ωB97X-D3(BJ) run on gaseous Si(allyl)Cl3⁺, doublet, cation of: (allyl)trichlorosilane finished: largest Cl-Si-allyl angle = 130 degrees